First-principles data

compound  case  functional  remark  core-level Rh 3d5/2 binding energy (from the Fermi level, calibrated to one measured line) [eV]  core-level Rh 3d5/2 binding-energy shift (relative to the substrate's own line) [eV]
bare (111)-oriented rhodium surface  surface Rh atom (bonded to H and 9 Rh; level with the adsorbate-free surface's top heavy atom; one of 4 alike) beside reacted PH3 (split into HP (on Rh) and 2 × H (on Rh)), adsorbate coverage of 1.01 per nm²  RPBE ΔSCF on r²SCAN+rVV10 geometries  its lab check passed, but had no case like this; other products may be lower  306.81  -0.41